Simulation summary

At the HSE06 hybrid DFT level, AlAg2IO6 [Fm-3m, No. 225] shows a calculated direct band gap of 1.95 eV.